Simulation summary

Compound	Symmetry	System	Theory	Remark	Vacuum work function [eV]
Y3Zn2Ga	-	(110) slab, about 8 Å thick, with In for the outermost Ga	DFT (LDA)	-	3.93
Fe2PtNi	R-3m	(10-10) surface, 6.8 Å film	DFT-HSE06	-	4.56
TiVW	P4/nmm	(100) surface, 9.3 Å film	DFT-HSE06	-	3.82
Ca3Zn4	Immm	(010) surface, 8.8 Å film	DFT-r2SCAN	-	3.12
Ti2MoAu	Fm-3m	(110) surface, 11.1 Å film	r2SCAN+SOC	-	4.50
Ta2S	-	isolated sheet	r2SCAN+SOC	-	3.82
Hf3Ti2Se8Te2	Cm	isolated sheet, 2 layers	rVV10	doubtful	5.27
Mn2AlSi	P4/mmm	(110) surface, 8.1 Å film	DFT (LDA)	-	4.75